When hafnium zirconium titanium nitride (HfZrTi₂N₂) (space group No. 4) (-2.4% isotropic strain within the (010) plane) is calculated with PET-OMat-S (machine-learned potential), the E_strained − E_unstrained is 11.67 meV atom⁻¹ and the mean in-plane normal stress in the tension-positive convention is -3.669 GPa.
We ran CHGNet 0.3.0 (machine-learned potential) on indium copper oxide (InCu₃O₂) (space group No. 166) (+1.2% isotropic strain within the (0001) plane) and found that its E_strained − E_unstrained is 0.808 meV atom⁻¹ and its mean in-plane normal stress in the tension-positive convention is 0.733 GPa.
We ran PBEsol on HgZn₂SeTe₂ (space group No. 156) (+1.5% isotropic strain within the (101̄0) plane) and found that its E_strained − E_unstrained is 3.080 meV atom⁻¹ and its mean in-plane normal stress in the tension-positive convention is 1.154 GPa.
When a 2D sheet of In₅GaTe₄Se₂ (both in-plane lattice constants changed by +1%) is calculated with PBEsol, the E_strained − E_unstrained is 1.026 meV atom⁻¹ and the mean in-plane stress (σxx + σyy)/2 (negative in compression) is 0.618 N/m.
We ran MACE-MPA-0 (machine-learned potential) on chromium manganese gallium germanide (CrMn₅GaGe) (space group No. 38) (+1.8% [001]/[010] shear strain) (remark: doubtful: it relaxed to a cell whose proportions differ from the given one's by over 8%) and found that its E_strained − E_unstrained is 1.251 meV atom⁻¹ and its shear stress is 1.803 GPa.
We ran MACE-MPA-0 (machine-learned potential) on a 2D sheet of VPBr (both in-plane lattice constants changed by +1%) and found that its E_strained − E_unstrained is 1.351 meV atom⁻¹ and its mean in-plane stress (σxx + σyy)/2 (negative in compression) is 0.650 N/m.
We ran SevenNet-l3i5 (machine-learned potential) on the Fe-Pt-Ni compound FePtNi₂ (space group No. 166) (ε_[0001] = +1%, uniaxial) and found that its E_strained − E_unstrained is 1.053 meV atom⁻¹ and its tension-positive uniaxial stress is 2.649 GPa.
When niobium(IV) oxide (space group No. 12) (+1.2% isotropic strain within the (100) plane) is calculated with r²SCAN, the E_strained − E_unstrained is 2.629 meV atom⁻¹ and the mean in-plane normal stress in the tension-positive convention is 2.838 GPa.
We ran PBE+D3(BJ) on RbLaAsCl (space group No. 160) (-0.5% isotropic strain within the (0001) plane) and found that its E_strained − E_unstrained is 0.315 meV atom⁻¹ and its mean in-plane normal stress in the tension-positive convention is -0.305 GPa.
We ran GFN1-xTB (tight binding) on zinc-blende InP (space group F-43m) (+1% biaxial strain in the (001) plane) and found that its E_strained − E_unstrained is 1.273 meV atom⁻¹ and its mean in-plane normal stress in the tension-positive convention is 0.764 GPa.
We ran PET-OMAD-S (machine-learned potential) on SnGeSi4N8 (space group Pm) (-1.2% uniaxial strain along [100]) and found that its E_strained − E_unstrained is 0.935 meV atom⁻¹ and its tension-positive uniaxial stress is -2.101 GPa.
When ThGeO4 (space group I41/amd) (-3% uniaxial strain along [100]) is calculated with SevenNet-0 (machine-learned potential), the E_strained − E_unstrained is 9.614 meV atom⁻¹ and the tension-positive uniaxial stress is -7.083 GPa.